First-principles data

When monoclinic RuNi$_{3}$N in C2/m, no. 12 is calculated with PBE, the calculated VBM–CBM gap is 0.00 eV.
We ran HSE06 on the (110) surface of AlN in Fm-3m (21.5 Å film) and found that its ionisation energy is 5.44 eV. Experiment gives AlN (P63mc) an ionisation energy of 9.5 eV (air-exposed epitaxial film, unchanged after sputter and anneal, synchrotron ARUPS).
We ran PBEsol on the rhombohedral Ga$_{2}$NP (11$\bar{2}$0) surface in R3m, no. 160 (slab thickness = 5.3 Å) and found that its conduction band minimum below the vacuum level is 4.53 eV.
When the Nb$_{2}$AlC MAX phase (11$\bar{2}$0) surface in P6$_{3}$/mmc, no. 194 (slab thickness = 7.8 Å) is calculated with PBEsol (remark: doubtful: it includes the strain energy of another functional's geometry), the surface energy is 2.96 J/m².
We ran LDA on tetragonal Co$_{3}$S$_{4}$ in I4$_{1}$/amd, no. 141 and found that its density of states within about 0.4 eV of the Fermi energy is 0.679 states/eV per atom.
We ran PBEsol on the t-HfO$_{2}$ (100) surface (slab thickness = 9.0 Å) and found that its ionisation energy is 5.08 eV.
When a substitutional Si impurity at the P site (Si$_{\mathrm{P}}$) (next to 3 Ga and 1 In) in trigonal InGa$_{2}$P$_{2}$As in P3m1, no. 156 (x_Si = 25%) is calculated with PBEsol, the a is 3.998 Å, the length of lattice vector c is 9.956 Å, the avg. dopant–NN distance (4 neighbors) is 2.487 Å and the lattice volume change on a per-atom basis is 1.244 %.
We ran PBE on rhombohedral CdZnSn$_{2}$O$_{6}$ in R3, no. 146 and found that its atomic volume is 12.7 Å³/atom.